compound  case  functional  remark  result
reaction Ru(cod)(CO)3* → Ru(cod)(CO)2* + CO* on Ru(0001) precovered with 1.3 cod per nm²  1.59 nm² cell, cod: 1,5-cyclooctadiene  harmonic transition-state theory on RPBE//rev-vdW-DF2  no saddle, as the path falls straight to the products; may be too fast, as any rise to the separated fragments isn't counted  log10 of the reaction probability per collision from the gas (300 °C, if the layer doesn't block it) 0.0
chd(ads) → cyclo[CH₂CHCHCHCHCH](ads) + H(ads) on CH₂CHCH₂-precovered Ir(111) (2.9 CH₂CHCH₂ per nm²)  1.03 nm² cell, chd: 1,3-cyclohexadiene  harmonic transition-state theory on optB88-vdW//rev-vdW-DF2  the same calculation in rev-vdW-DF2 missed its lab check on clean surfaces' barriers; the layer rearranges into a higher form than its reference, and a lower one may exist; any barrier to entering the layer is left out; may be too fast, as any rise to the separated fragments isn't counted  log10 of the reaction probability per collision from the gas (300 °C, if the layer doesn't block it) 0.0
the reaction CH3CH2OH* → CH3CH2O* + H* on Mo(110) precovered with 2.3 (EtCp) per nm²  1.75 nm² cell  harmonic transition-state theory on r2SCAN+rVV10//rev-vdW-DF2  the same calculation in rev-vdW-DF2 missed its lab check on clean surfaces' barriers; any barrier to entering the layer is left out  log10 of the reaction probability per collision from the gas (300 °C, if the layer doesn't block it) -0.3
the reaction Ru(acac)2(CO)2* → Ru(acac)2(CO)* + CO* on Al-terminated RuAl(100) precovered with 14.9 Al per nm²  1.61 nm² cell, acac: acetylacetonate  harmonic transition-state theory on rev-vdW-DF2  this method missed its lab check on clean surfaces' barriers; the layer is metastable; may be too fast, as any rise to the separated fragments isn't counted  log10 of the reaction probability per collision from the gas (300 °C) -1.8
reaction Ni(iPr-dad)2* → Ni(CH3CH(CH3)NCHCHNC(CH3)CH3)(iPr-dad)* + H* on Ni/Si-terminated NiSi(111) precovered with 1.3 N(CH3)2 per nm²  1.54 nm² cell, iPr-dad: 1,4-diisopropyl-1,4-diazabutadiene  harmonic transition-state theory on r2SCAN+rVV10//rev-vdW-DF2  the same calculation in rev-vdW-DF2 missed its lab check on clean surfaces' barriers; any barrier to entering the layer is left out; may be too fast, as any rise to the separated fragments isn't counted  log10 of the reaction probability per collision from the gas (300 °C, if the layer doesn't block it) 0.0
reaction AlH(CH3)2* → AlH(CH3)* + CH3* on Al/Ni-terminated NiAl(110) precovered with 2.4 dmap per nm²  1.64 nm² cell, dmap: 1-dimethylamino-2-propoxide  harmonic transition-state theory on optB88-vdW//rev-vdW-DF2  the same calculation in rev-vdW-DF2 missed its lab check on clean surfaces' barriers; the layer has a lower arrangement that the search missed; any barrier to entering the layer is left out  log10 of the reaction probability per collision from the gas (300 °C, if the layer doesn't block it) 0.0
Al(CH₃)₂Cl(ads) → Al(CH₃)Cl(ads) + CH₃(ads) on Al₃Sc(111) (Al/Sc termination, Al precoverage 16.4 nm⁻²)  1.16 nm² cell  harmonic transition-state theory on r2SCAN+rVV10//rev-vdW-DF2  the same calculation in rev-vdW-DF2 missed its lab check on clean surfaces' barriers; the saddle has no imaginary mode on a rigid slab; the surface itself rearranges; may be too fast, as any rise to the separated fragments isn't counted  log10 of the reaction probability per collision from the gas (300 °C) 0.0
the reaction AlH(CH3)2* → AlH(CH3)* + CH3* on Al-terminated θ-CuAl2(001) precovered with 2.2 hfac per nm²  1.83 nm² cell, hfac: hexafluoroacetylacetonate  harmonic transition-state theory on optB88-vdW//rev-vdW-DF2  the same calculation in rev-vdW-DF2 missed its lab check on clean surfaces' barriers; counts from the reactant's rearranged layer; the search may have missed a lower arrangement of the layer  log10 of the reaction probability per collision from the gas (300 °C, if the layer doesn't block it) 0.0
reaction Si3H8* → SiH3SiH2* + SiH3* on Ru/Si-terminated CsCl-type RuSi(110) precovered with 2.1 tmm per nm²  0.97 nm² cell, tmm: trimethylenemethane  harmonic transition-state theory on optB88-vdW//rev-vdW-DF2  the same calculation in rev-vdW-DF2 missed its lab check on clean surfaces' barriers; the barrier may be far too high, as the path may not begin at the reactant's lowest pose; the layer rearranges into a higher form than its reference, and a lower one may exist  log10 of the reaction probability per collision from the gas (300 °C, if the layer doesn't block it) 0.0
reaction Ti(N(CH3)2)2Cl2* → Ti(N(CH3)2)2Cl* + Cl* on Al-terminated γ-TiAl(110) precovered with 7.3 CH3 per nm²  1.37 nm² cell  harmonic transition-state theory on RPBE//rev-vdW-DF2  the barrier may be far too high, as the path may not begin at the reactant's lowest pose; the surface itself rearranges; counts from the reactant's rearranged layer; any barrier to entering the layer is left out; may be too fast, as any rise to the separated fragments isn't counted  log10 of the reaction probability per collision from the gas (300 °C, if the layer doesn't block it) -23.7
elementary step CH₃OH* → CH₂OH* + H* on EtCp-covered Rh(211) (1.7 EtCp nm⁻²)  1.78 nm² cell  harmonic transition-state theory on rev-vdW-DF2  this method missed its lab check on clean surfaces' barriers; any barrier to entering the layer is left out  log10 of the reaction probability per collision from the gas (300 °C, if the layer doesn't block it) -1.5
fragmentation of surface-bound Al(CH₃)₂Cl into Al(CH₃)Cl and CH₃ adsorbates on Al-terminated Al₃Ta(110) after preadsorption of 15.1 × 10¹⁴ F atoms/cm²  1.4 nm² cell  harmonic transition-state theory on rev-vdW-DF2  this method missed its lab check on clean surfaces' barriers; the layer has a lower arrangement that the search missed; the saddle has no imaginary mode on a rigid slab; the surface itself rearranges; counts from the reactant's rearranged layer; the search may have missed a lower arrangement of the layer; may include a further rebuilding of the surface; any barrier to entering the layer is left out; may be too fast, as any rise to the separated fragments isn't counted  log10 of the reaction probability per collision from the gas (300 °C, if the layer doesn't block it) -8.8
reaction Pt(CH3)3(Cp)* → Pt(CH2)(CH3)2(Cp)* + H* on Si-terminated PtSi(011) (axes b < a < c) precovered with 5.7 I per nm²  1.58 nm² cell  harmonic transition-state theory on r2SCAN+rVV10//rev-vdW-DF2  the same calculation in rev-vdW-DF2 missed its lab check on clean surfaces' barriers; may be too fast, as any rise to the separated fragments isn't counted  log10 of the reaction probability per collision from the gas (300 °C, if the layer doesn't block it) -23.3
the reaction HCl* → Cl* + H* on Al/Rh-terminated RhAl(110) precovered with 8.9 O per nm²  1.01 nm² cell  harmonic transition-state theory on r2SCAN+rVV10//rev-vdW-DF2  the same calculation in rev-vdW-DF2 missed its lab check on clean surfaces' barriers; the saddle has no imaginary mode on a rigid slab; the surface itself rearranges; may include a further rebuilding of the surface; any barrier to entering the layer is left out  log10 of the reaction probability per collision from the gas (300 °C, if the layer doesn't block it) 0.0
splitting of surface-bound MoOCl₄ into adsorbed MoCl₄ and one oxygen adatom on the silicon-terminated (112) face of tetragonal MoSi₂ precovered with 5.6 iodine atoms per square nanometer  1.24 nm² cell  harmonic transition-state theory on rev-vdW-DF2  this method missed its lab check on clean surfaces' barriers; the barrier may be too high, as the path starts above the reactants' lowest state; the surface itself rearranges; the layer rearranges into a higher form than its reference, and a lower one may exist; the search may have missed a lower arrangement of the layer; any barrier to entering the layer is left out; may be too fast, as any rise to the separated fragments isn't counted  log10 of the reaction probability per collision from the gas (300 °C, if the layer doesn't block it) -7.6
the reaction Si3H8* → SiH3SiH2* + SiH3* on Si-terminated tetragonal WSi2(112) precovered with 14.5 Si per nm²  1.24 nm² cell  harmonic transition-state theory on optB88-vdW//rev-vdW-DF2  the same calculation in rev-vdW-DF2 missed its lab check on clean surfaces' barriers; the layer rearranges into a lower form than its reference; the search may have missed a lower arrangement of the layer  log10 of the reaction probability per collision from the gas (300 °C) -6.8
the reaction SiCl4* → SiCl3* + Cl* on Si-terminated IrSi(011) (axes b < a < c) precovered with 10.2 P per nm²  1.57 nm² cell  harmonic transition-state theory on RPBE//rev-vdW-DF2  DFT didn't follow the whole path  log10 of the reaction probability per collision from the gas (300 °C) -15.9
the reaction Ti(CH3)2Cp2* → Ti(CH2)(CH3)Cp2* + H* on Si-terminated C54-TiSi2(111) precovered with 8.8 Cl per nm²  1.82 nm² cell  harmonic transition-state theory on optB88-vdW//rev-vdW-DF2  the same calculation in rev-vdW-DF2 missed its lab check on clean surfaces' barriers; the barrier may be far too high, as the path may not begin at the reactant's lowest pose; the surface itself rearranges; counts from the reactant's rearranged layer; the top may be too high, as its layer is in a higher form than the reactant's; may include a further rebuilding of the surface; only an estimate, as no saddle converged; may be too fast, as any rise to the separated fragments isn't counted  log10 of the reaction probability per collision from the gas (300 °C, if the layer doesn't block it) -22.7
dissociation of adsorbed SiH₃Cl into SiH₂Cl* and H* on Si-terminated TaSi₂(10-12) bearing 3.9 N(CH₃)₂ per nm²  1.53 nm² cell  harmonic transition-state theory on RPBE//rev-vdW-DF2  the saddle has no imaginary mode on a rigid slab; the layer rearranges into a higher form than its reference, and a lower one may exist; any barrier to entering the layer is left out  log10 of the reaction probability per collision from the gas (300 °C, if the layer doesn't block it) -11.3
the reaction SiHCl3* → SiHCl2* + Cl* on Si-terminated NbSi2(10-12) precovered with 7.8 CH3 per nm²  1.53 nm² cell  harmonic transition-state theory on optB88-vdW//rev-vdW-DF2  the same calculation in rev-vdW-DF2 missed its lab check on clean surfaces' barriers; the barrier may be too high, as the path starts above the reactants' lowest state; the surface itself rearranges; the layer rearranges into a higher form than its reference, and a lower one may exist; may include a further rebuilding of the surface; the barrier may be too low, as DFT didn't follow the whole path  log10 of the reaction probability per collision from the gas (300 °C, if the layer doesn't block it) -21.7
the reaction Co(tmeda)Cl2* → Co(tmeda)Cl* + Cl* on Co/Si-terminated CoSi(100) precovered with 2.6 N(CH3)2 per nm²  1.56 nm² cell, tmeda: tetramethylethylenediamine  harmonic transition-state theory on rev-vdW-DF2  this method missed its lab check on clean surfaces' barriers; any barrier to entering the layer is left out; no saddle was found on the path; may be too fast, as any rise to the separated fragments isn't counted  log10 of the reaction probability per collision from the gas (300 °C, if the layer doesn't block it) 0.0
I loss from AlI₃* to give AlI₂* and I* on the Al-terminated (110) facet of Al₃Ti already carrying 15.0 F adatoms per nm²  1.4 nm² cell  harmonic transition-state theory on rev-vdW-DF2  this method missed its lab check on clean surfaces' barriers; the layer has a lower arrangement that the search missed; the surface itself rearranges; the layer rearranges into a higher form than its reference, and a lower one may exist; may include a further rebuilding of the surface; any barrier to entering the layer is left out; only an estimate, as no saddle converged; may be too fast, as any rise to the separated fragments isn't counted  log10 of the reaction probability per collision from the gas (300 °C, if the layer doesn't block it) -7.1
surface reaction BH₂N(C(CH₃)(NCH₃))(CH₃)(ads) → BHN(C(CH₃)(NCH₃))(CH₃)(ads) + H(ads) on Cu(111)  -  harmonic transition-state theory on rev-vdW-DF2  this method missed its lab check on barriers  log10 of the reaction probability per collision from the gas (300 °C) -1.1